[DD-PBE0 on HSE06 geometries] bixbyite In2O3 (space group Ia-3, #206), V_In-Hf_In associate, charge -1, spin 1/2, on the In site with 6 O at a mean 2.18 Å and the In site with 6 O at a mean 2.19 Å, about C1 symmetry, nucleus: In with 6 O at 2.10 to 2.27 Å, 2.22 Å from the atom with the most spin (remark: this charge is never the stable one; the sign means little, as η is near 1): quadrupole coupling eQVzz/h of ¹¹⁵In = 192 MHz